According to PBEsol, monoclinic Ba<sub>4</sub>SnGeO<sub>8</sub> in Pm has a calculated band gap of 2.7 eV.
At the HSE06 level, a neutral Cl-site vacancy in monoclinic MnN<sub>4</sub>H<sub>8</sub>Cl<sub>2</sub> in C2/m (calculated in a cell of 45 atoms) shows a mean outward shift of the defect site's first shell of neighbours of 0.019 Å and a largest shift of a host atom of 0.149 Å.
At the HSE06 level, CaPb2SnTe4 in P2/m shows a calculated widest gap near the Fermi level of 0.928 eV and a calculated gap between filled and empty levels of 0.928 eV.
At the r²SCAN level, Si substituting for Ge in V4GaGe in P4/mmm (1 in 4) shows a lattice constant a of 3.148 Å, a lattice constant c of 8.176 Å, a mean distance from the doped site to its 10 nearest neighbours of 2.608 Å and a change in volume per atom of -0.583 %.
According to AM05, Fe substituting for Cu (site 2 of 4) in Pt2Cu3 in P4/mmm (16.7% Fe) has a density of states within about 0.4 eV of the Fermi level of 0.647 states/eV per atom, a spin polarisation near the Fermi level of -10.36 %, a net spin moment of the cell of 3.676 μB and a largest spin moment on one atom of 2.999 μB.
According to LDA, a neutral Si-site vacancy (next to 2 Hf, 4 Pt and 2 Si) in monoclinic HfMoPt<sub>4</sub>Si<sub>6</sub> in Pm (calculated in a cell of 24 atoms) has a density of states within about 0.4 eV of the Fermi level of 0.307 states/eV per atom.
At the HSE03 level, trigonal Au<sub>6</sub>GeBi<sub>2</sub>(0001) surface in P-3m1 (5.8 Å slab) (remark: doubtful) shows a density of states within about 0.2 eV of the Fermi level of 0.312 states/eV per atom.
According to r2SCAN+rVV10, a neutral Rb-site vacancy in tetragonal Rb<sub>2</sub>CdCl<sub>2</sub>Br<sub>2</sub> in I4/mmm (calculated in a cell of 35 atoms) has a net spin moment of the cell of 1 μB and a largest spin moment on one atom of 0.143 μB.